Computed values

Ni1 Pb1 Sn3 [C222₁]
functional: PET-OMat-S (machine-learned potential)
E_form: -0.03 eV/atom

Al1 As4 In3 [Pmm2]
functional: GGA-PBEsol
E_form: -0.25 eV/atom

Hg1 Mg1 Sb4 Si2 [I4̄]
functional: r²SCAN
E_form: 0.00 eV/atom

P1 Sc2 Se1 [P4/mmm]
functional: PET-OMAD-S (machine-learned potential)
E_form: -1.68 eV/atom

Ga1 O6 P1 S1 [P312]
functional: r2SCAN+D3(BJ)
E_form: -0.98 eV/atom

Ge2 V1 [I4/mmm]
functional: rSCAN
E_form: -0.09 eV/atom

MgZrZnSn [Pmmm]
functional: PET-MAD-S 1.6 (machine-learned potential)
E_form: -0.34 eV/atom

Al1 B1 In2 Sb4 [Pm]
functional: PET-MAD-S 1.6 (machine-learned potential)
E_form: 0.08 eV/atom

Mg1 Pd2 Sn1 [Fm3̄m]
functional: PET-OMat-S (machine-learned potential)
E_form: -0.67 eV/atom

Ba1 O2 [I4₁/amd]
functional: MACE-MPA-0 (machine-learned potential)
E_form: -1.24 eV/atom
measured: Ba1 O2 (I4/mmm): formation enthalpy = -629.7 kJ/mol (298 K)

Ca2Rh [Fm-3m]
functional: SCAN
remark: doubtful: it includes the strain energy of another functional's geometry
E_form: -0.30 eV/atom

As4 Ga6 P1 Sb1 [Pmm2]
functional: DFT-LDA
remark: doubtful: it includes the strain energy of another functional's geometry
E_form: -0.28 eV/atom

Ge1 Si1 Ta2 Ti2 [P4mm]
functional: vdW-DF-cx
E_form: -0.53 eV/atom

Ge1 O4 Pb3 [I4mm]
functional: MACE-MPA-0 (machine-learned potential)
E_form: -1.26 eV/atom

In1 S1 Sb3 Se5 [Cm]
functional: PBEsol+D3(BJ)
remark: doubtful: it includes the strain energy of another functional's geometry
E_form: -0.32 eV/atom

Be3 Mg3 Se4 Te2 [P3m1]
functional: r2SCAN+SOC
E_form: -0.92 eV/atom

Ca1 Cu2 Ga3 [P6/mmm]
functional: GAM
E_form: -0.23 eV/atom

Nb6 Ti1 Zr2 [Fmmm]
functional: PET-OMat-S (machine-learned potential)
E_form: 0.05 eV/atom

Al2 Se1 Si1 [I4̄2d]
functional: r²SCAN
E_form: -0.37 eV/atom

WAuNi2 [I-4m2]
functional: MACE-MPA-0 (machine-learned potential)
E_form: 0.19 eV/atom

SrPtAs2O8 [C2/m]
functional: r2SCAN+D3(BJ)-ATM
remark: doubtful: it includes the strain energy of another functional's geometry
E_form: -1.58 eV/atom

K2LaTlI6 [R3]
functional: PET-OMAD-S (machine-learned potential)
E_form: -1.35 eV/atom

FeSi-type RhSn
functional: r²SCAN
E_form: -0.46 eV/atom

Mo3 Pd2 V3 [R32]
functional: r²SCAN
E_form: -0.03 eV/atom

O2 Ti1 V3 Zr2 [Imm2]
functional: r²SCAN
E_form: -1.26 eV/atom

RbKAuAs [P21/m]
functional: OFR2
E_form: -0.53 eV/atom

Cr1 K3 Mo2 O6 [C2/m]
functional: HSE
remark: not the ground state; doubtful: the cell isn't fully relaxed
E_form: -1.64 eV/atom

MgHg2BeTe4 [P-4m2]
functional: GGA-PBEsol
E_form: -0.32 eV/atom

SrMg2PtCd [I4mm]
functional: PET-OMat-S (machine-learned potential)
E_form: -0.51 eV/atom

Mg1 Pt2 Ti2 [Immm]
functional: PET-OMat-S (machine-learned potential)
E_form: -0.67 eV/atom

Au2 Cu1 Fe1 [P4/mmm]
functional: r2SCAN+rVV10
E_form: 0.03 eV/atom

Au2 Ni1 Pd1 Sn8 [I4/mmm]
functional: GGA-PBEsol
E_form: -0.23 eV/atom